First-principles data

formula & symmetry & system & functional & remark & result \\
\hline
aqueous conversion of [Zn(C2O4)2(H2O)]²⁻ (trigonal bipyramidal, singlet, ligand bound by 4 carboxyl O) to [Zn(C2O4)2]²⁻ (tetrahedral, singlet, ligand bound by 4 carboxyl O) & - & balanced by liquid water; ligand, in any protonation state: oxalate & PBE0-D3(BJ)/SMD//B3LYP-D4 with no outer waters & not checked against measurements & change in standard Gibbs free energy at 25 °C 7.9 kJ mol⁻¹ \\
the gas-phase ion-pair formation e⁻ + SiH2(NHtBu) → SiH2⁻ + NHtBu⁺ (rearranged) + e⁻ & - & - & B2GP-PLYP-D3(BJ)//ωB97X-D3(BJ) & not checked against measurements & thermochemical onset at 0 K 7.19 eV \\
Cl-transfer step from adsorbed BCl2 to the Rh(211) surface, BCl2* → BCl* + Cl* & - & - & optB88-vdW//rev-vdW-DF2 & not checked against measurements & ΔE of reaction with adsorbates at infinite separation -1.19 eV \\
one F atom replacing one O atom in a-InGaZnO4 at a reduced density of 5.24 g/cm³ & - & at an O site originally bonded to Ga at 1.86 Å, Ga at 1.90 Å, Zn at 2.03 Å, Zn at 2.27 Å & DD-PBE0 & a learned potential made the glass; not checked against measurements; one site in one model & O-vacancy filling reaction energy vs. ½F2 (q_empty = 0, q_filled = +1, EF at CBM, favorable below zero) -3.91 eV; O-vacancy filling reaction energy vs. ½F2 (q_empty = +2, q_filled = +1, EF at CBM, favorable below zero) -4.46 eV \\
the gas-phase reaction BMeF2 → BF2 + Me & - & - & ωB97M-V//PBE0-D3(BJ) & not checked against measurements & ΔH_diss(298 K) of the bond 467.6 kJ mol⁻¹; ΔGr at 298 K and 1 bar 422 kJ mol⁻¹; ΔGr at 500 K and 1 bar 390 kJ mol⁻¹; ΔGr at 700 K and 1 bar 358 kJ mol⁻¹ \\
Cu2O(100) with 5.6 bridging OH per nm² (a model of copper's native oxide) & - & reaction Ta(NMe2)5 → Ta(NMe2)4* + NMe2* (with further changes of bonds; Ta(NMe2)5 = pentakis(dimethylamido)tantalum), 1.43 nm² cell, gas at 10 Pa & transition-state theory on rev-vdW-DF2//r²SCAN+rVV10 & this method missed its lab check on sticking probabilities; the saddle may be that of another motion; with estimated vibrations & log10(k/s⁻¹) from the adsorbed state at 250 °C 5.4 \\
cobalt aluminide & Pm-3m & in tension along [111], other stresses relaxed & DFT (PBEsol) & - & tensile stress (true) at 15% extension 27.3 GPa; tensile stress (true) at 17.5% extension 28.4 GPa; tensile stress (true) at 20% extension 29.1 GPa; tensile stress (true) at 22.5% extension 29.5 GPa; tensile stress (true) at 25% extension 29.7 GPa; tensile stress (true) at 27.5% extension 29.5 GPa \\
gas-phase reaction Al(CH3)2F → Al(CH2)F + CH4 & - & - & optB88-vdW//PBE0-D3(BJ) & not checked against measurements & heat of reaction, ΔH, at 298 K 275.2 kJ mol⁻¹ \\
amorphous indium-zinc oxide (1:1 In:Zn) & - & Zn atom (bonded to 4 O at 1.90 to 2.19 Å), defect-free, quenched sample 2 & r²SCAN with semicore states & such values missed their lab check; a learned potential made the glass; the sign means little, as η is near 1 & ⁶⁷Zn C_Q 31.2 MHz \\
H-transfer step from adsorbed CH3C(CH)N to the Co(0001) surface, CH3C(CH)N* → CH3C(C)N* + H* & - & - & optB88-vdW//rev-vdW-DF2 & not checked against measurements & ΔE of reaction with adsorbates at infinite separation 0.10 eV \\
β-Si3N4(0001) (6.0 NH2/nm², 6.0 NH/nm²) & - & Si atom (in Cl4Si2; bonded to 3 Cl and Si, and to N of the surface) of the adsorbed product of the step N-H* + N-Si(SiCl3)Cl2* → (N)2Si(SiCl3)Cl* + HCl (earlier: Si2Cl6 binds at N-H and loses Cl as HCl; SiCl3 = trichlorosilyl), coverage 0.67 per nm² & PBEsol ΔSCF on r²SCAN+rVV10 geometries & its lab check passed, but had no case like this; the product may have lower forms & Si 2p3/2 XPS binding energy referred to the vacuum level of the surface before adsorption and calibrated to a single measured peak 105.92 eV; Si 2p3/2 BE shift from the substrate signal 1.37 eV \\
the reaction CH2CC* + O* → CHCC* + OH* on Ni(111) & - & - & RPBE//rev-vdW-DF2 & not checked against measurements & ΔE of reaction with adsorbates at infinite separation 0.50 eV \\
H2O on the (0001) face of low-quartz SiO2 bearing 9.7 geminal silanol groups per nm² & - & coverage 0.70 per nm², intact & rev-vdW-DF2//r²SCAN+rVV10 & the same calculation in r2SCAN+rVV10 missed its lab check & adsorbate binding energy Eb (more negative = stronger binding) -0.51 eV \\
Cl_O defect in a-In-Ga-Zn-O with a cation ratio of In:Ga:Zn = 1:1:4 & - & at an O site originally bonded to Ga at 1.85 Å, Ga at 1.85 Å, Zn at 1.92 Å & r2SCAN meta-GGA & a learned potential made the glass; not checked against measurements; one site in one model & O-vacancy filling reaction energy vs. ½Cl2 (q_empty = 0, q_filled = +1, EF at CBM, favorable below zero) -2.10 eV; O-vacancy filling reaction energy vs. ½Cl2 (q_empty = +2, q_filled = +1, EF at CBM, favorable below zero) -2.01 eV \\
silicon & - & substitutional Rh atom (Rh_Si), charge 0, spin 1/2, about C3v symmetry, nucleus: Si with 1 Rh at 2.30 Å and 3 Si at 2.35 to 2.39 Å, 3.9 Å from the atom with the most spin, mean of 3 alike & HSE06 hybrid DFT & sensitive to the k-mesh; the isotropic part lacks core polarization & eigenvalue of A(²⁹Si) closest to zero -0.67 MHz; intermediate-magnitude principal value of the ²⁹Si hyperfine tensor -2.29 MHz; largest-magnitude principal component of A(²⁹Si) -9.34 MHz \\
amorphous TiO2 surface with an OH density of 4.1 nm⁻² & - & H2O adsorbed on a full inhibitor layer of acetylacetone (enol) (bound by Hacac + OH* → C5H7O2* + H2O; 2.0 per nm²), 1.46 nm² cell & rev-vdW-DF2//r²SCAN+rVV10 & r2SCAN+rVV10 missed its lab check on layers' densities and losses; one patch of a glass that a learned potential made & molecular ΔE_ads (negative for binding) -0.64 eV \\
amorphous indium-zinc oxide (1:2 In:Zn) & - & O atom (bonded to 1 In and 3 Zn; 3.96 Å from the defect) at an O vacancy holding two H (charge +2; as one H on metal and a hydroxyl; the missing O was bonded to 2 In and 2 Zn; nearest metals Zn at 1.9 Å, In at 2.0 Å, In at 2.3 Å, Zn at 3.0 Å and Zn at 3.5 Å) & LAK on r²SCAN geometries & such values missed their lab check; a learned potential made the glass; the sign means little, as η is near 1 & nuclear quadrupole coupling constant C_Q of ¹⁷O -1.82 MHz \\
amorphous In-Ga-Zn oxide (In:Ga:Zn = 3:1:1) & - & O atom (neighbours In at 2.12 Å (which has 4 O), In at 2.21 Å (6 O), In at 2.26 Å (5 O), In at 2.27 Å (6 O); 2.7 Å from the defect) at an O vacancy holding one H (charge 0; as H on metal; the missing O was bonded to 3 In; nearest metals In at 2.0 Å, In at 2.1 Å, In at 2.1 Å, Ga at 3.5 Å and In at 3.8 Å) & r2SCAN meta-GGA & a learned potential made the glass; it may ionize in a larger cell; this form is never the stable one in HSE06 & atomic s spin population ρs in the PAW sphere 0.007 electrons; spin-up minus spin-down p occupancy of the atom's PAW sphere 0.049 electrons \\
4H-SiC & P63mc & Ru on C's site, 4H polytype, quasi-cubic (k) C site, neutral, 1e20 defects/cm³, averaged over directions & r²SCAN + T-matrix and Boltzmann transport & this method missed its lab check & κL reduction at 300 K 63 %; additional thermal resistivity at 300 K 4.1 m K/kW \\
rutile TiO2 with 1 Zr for Ti in 8 formula units & - & (110) film at +2% biaxial strain, space group Cm, the ideal rutile cell's axes a ≤ b & DFT-LDA & the same calculation in r2SCAN+rVV10 missed its lab check; functionals disagree on how polar it is; for one orientation of the dopants; the cell is polar, so this may be a frozen ferroelectric's response; its symmetry isn't settled; r2SCAN+rVV10 missed a lab check of how strain shifts anatase's soft mode; undoped rutile TiO2 comes out much too soft & polar soft-mode frequency ωSM along a 17 cm^-1; frequency of the b-polarised soft phonon 17 cm^-1; polar soft-mode frequency ωSM along c 17 cm^-1; soft-mode fraction of the ionic dielectric constant along a 0.79; soft-mode fraction of the ionic dielectric tensor component ε_ion,bb 0.79; relative contribution of the soft mode to the lattice dielectric constant along c 0.88 \\
nitrogen on the oxygen site near the interface of a-Al2O3 on a-InGaZnO4 & - & 2.5 Å into the amorphous InGaZnO4 from interface 1 & HISS & one site in one model; a metastable level in HSE06; the glass itself may hold the carrier; includes a wider rearrangement of the stack; the same calculation in HSE06 missed its lab check & ε(+1/0) − E_VBM, a-InGaZnO4 2.58 eV \\
polar orthorhombic (Pca21) Hf0.5Zr0.5O2 with La on 18.8% of the cation sites and compensating vacancies on 4.69% of the O sites & - & stress-free, one quasi-random Hf13Zr13La6O61 cell & r²SCAN+rVV10 & the polar phase is strongly distorted & average volume per cation 35.39 Å3; average polar anion displacement relative to the fluorite structure 0.147 angstrom \\
the reaction Ru(Me-amd)* → Ru* + Me-amd* on Ru(10-15) & - & Me-amd: N,N'-dimethylacetamidinate & harmonic transition-state theory on RPBE//rev-vdW-DF2 & no saddle was found on the path & log10 of the forward rate coefficient in s⁻¹ at 200 °C 12.4; log10 of the forward rate coefficient in s⁻¹ at 300 °C 12.7; log10 of the forward rate coefficient in s⁻¹ at 400 °C 12.9; log10 of the backward rate constant in site⁻¹ s⁻¹ at 300 °C and unit coverages 10.8 \\
charge-compensated La-doped tetragonal ZrO2 (P42/nmc) with La on 6.25% of cation sites and vacancies on 1.56% of O sites & - & clamped to the polar phase's (111) plane at -1% biaxial strain, in its own lowest orientation, one quasi-random Zr30La2O63 cell & HSE06 on r²SCAN+rVV10 geometries & not checked against measurements & calculated bandgap energy (counting any defect levels) 5.5 eV \\
clean Cu(111) surface & - & reaction Hf(NMe2)4 → C8H23HfN4* + H* (by C-H scission; Hf(NMe2)4 = tetrakis(dimethylamido)hafnium) at a full inhibitor layer of diethyl sulfide (bound by Et2S → C4H9S* + ½ H2; 2.7 per nm²), 1.48 nm² cell, gas at 10 Pa & transition-state theory on optB88-vdW//r²SCAN+rVV10 & not checked against measurements; a product has no bond to the surface, and might desorb; assumes that the H is carried off; the inhibitors move aside, over an unknown barrier; with estimated vibrations & log10(net TOF / s⁻¹) at 150 °C, without competing reactions -16.0; log10(net TOF / s⁻¹) at 250 °C, without competing reactions -13.9; log10(net TOF / s⁻¹) at 350 °C, without competing reactions -12.5 \\
pseudomorphic Pd on TiN(111), with a full layer of O in the places of the next N & - & - & RPBE & the same calculation in r2SCAN+rVV10 missed its lab check on wetting; this method wrongly makes the bulk metal magnetic; an idealized termination & per-atom energy of deposited monolayer 1 relative to the unstrained bulk metal (negative if the film wets the substrate) 1.27 eV; energy per atom to add ML 2, referenced to strain-free bulk metal -0.06 eV; energy per atom to add ML 3, referenced to strain-free bulk metal 0.02 eV; formation energy of the first monolayer per unit area, from the bulk metal and the bare substrate 2.62 J/m² \\
an O vacancy near the interface of amorphous SiO2 on amorphous InGaZnO4 (model 2) & - & 5.4 Å into the amorphous SiO2 from interface 1, total charge 0, reaction: Si-Si + a free H atom → Si• + H-Si, or a bridge of H & r2SCAN meta-GGA & one path at one site in one model; the start was held apart, and is no minimum; a doubtful saddle; no saddle lies above both ends; not checked against measurements & Ea,fwd 0.00 eV \\
the reaction MoOF* → MoO* + F* on Mo(110) & - & - & RPBE//rev-vdW-DF2 & - & forward barrier Ea,fwd, referenced to the adsorbed reactant 0.91 eV \\
gas-phase dissociative electron attachment e⁻ + SnMe3(vinyl) → SnMe2(vinyl)⁻ + CH3 & - & - & B2GP-PLYP-D3(BJ)//ωB97X-D3(BJ) & not checked against measurements & thermochemical onset at 0 K 1.20 eV \\
decomposition of adsorbed MoOI2 to adsorbed MoOI and adsorbed I on the silicon-terminated (10-11) face of hexagonal MoSi2 & - & - & rev-vdW-DF2 & this method missed its lab check; the barrier may be too low, as DFT didn't follow the whole path & forward barrier Ea,fwd, referenced to the adsorbed reactant 0.72 eV \\
a-In–Ga–Zn–O with cation ratio In:Ga:Zn = 3:2:1 & - & H atom (neighbours In at 1.77 Å (which has 4 O), Zn at 1.93 Å (4 O); nearest O at 2.43 and 2.78 Å) at an O vacancy holding one H (charge +1; as H on metal; the missing O was bonded to 2 In and 1 Zn; nearest metals In at 1.9 Å, Zn at 2.3 Å, In at 2.6 Å, Ga at 2.9 Å and Ga at 3.3 Å) & LAK on r²SCAN geometries & such values missed their lab check, which had only other elements; a learned potential made the glass; includes a lasting rearrangement of the glass & ²H QCC (C_Q) 0.072 MHz; electric-field-gradient (EFG) asymmetry η 0.11 \\
the gas-phase reaction Cu(C5Me5) → Cu + C5Me5 & - & - & a collision-limit estimate on r²SCAN-D4//PBE0-D3(BJ) & not checked against measurements & maximum possible log10 k∞ at 200 °C, k∞ in s⁻¹ -0.9; maximum possible log10 k∞ at 300 °C, k∞ in s⁻¹ 2.3; maximum possible log10 k∞ at 400 °C, k∞ in s⁻¹ 4.6 \\